First-principles data

Calculations on InAl2P3 (space group I-4m2) with HSE06@PBE yield a calculated bandgap of 2.28 eV.
With DFT-PBEsol, we obtain for cubic K2SiF6 (space group Fm-3m, cubic) a length of lattice vector a of 8.072 Å, a density ρ of 2.782 g/cm3, an average nearest-neighbor distance of 1.964 Å, a shortest center-to-vertex distance in the K coordination polyhedron of 2.871 Å and a distance from K to its farthest first-shell neighbor of 2.871 Å. Measurements on it find a = 8.133 Å (hieratite) and a density of 2.665 g/cm³ (cubic, 290 K).
Calculations on tetragonal V3HfCN3 (space group P4mm, tetragonal) with DFT-r2SCAN yield an average DOS within approximately ±0.2 eV of the Fermi level of 0.749 states/eV per atom.
Calculations on blue gold (AuIn2) with DFT-r2SCAN yield an average DOS within approximately ±0.2 eV of the Fermi level of 0.333 states/eV per atom, an average Fermi velocity of 11.98 10⁵ m/s, an orientationally averaged unscreened plasma frequency of 7.548 eV and a ρ × λ (directional average) of 11.15 10⁻¹⁶ Ω m².
With PET-MAD-S 1.6 (machine-learned potential), we obtain for CrB-type NiB (+2% biaxial strain in the (001) plane) a lowest zone-centre optic mode frequency (negative when imaginary) of 175.9 1/cm.
With GW (G0W0 from PBEsol), we obtain for wurtzite BeO (space group P63mc) a calculated bandgap of 10.47 eV. Measurements on BeO (P63mc) find a band gap of 10.6 eV.
Calculations on trigonal Pt2In3 (space group P-3m1, trigonal) with SevenNet-0 (machine-learned potential) yield an E_form of -0.49 eV per atom.
With GLLB-SC, we obtain for cubic BAs (space group F-43m) (+1% biaxial strain in the (001) plane) an electron band mass of 0.30 m_e.